compound, space group, case, functional, remark, result, experiment
(110)-oriented InSb surface, -, 9.2 Å thick, WC, -, electron affinity 3.7 eV, "electron affinity = 4.59 eV (single crystal, (110) face, photoelectric threshold minus gap)"
Ge4S2SeTe, Cm, "(010) surface, 4.0 Å film", DFT (PBEsol), -, computed band gap 0.9 eV, -
Na2HCl, R-3m, "(11-20) surface, 3.7 Å film", DFT (PBE), doubtful: it includes the strain energy of another functional's geometry, surface energy 0.2 J/m2, -
TiSnS2Te2, "P3m1, trigonal", "neutral Te-on-S antisite (next to 3 Sn), pure-element reservoirs, 24-atom supercell", PET-OMat-S (machine-learned potential), doubtful: it includes the strain energy of another functional's geometry, formation energy 0.6 eV, -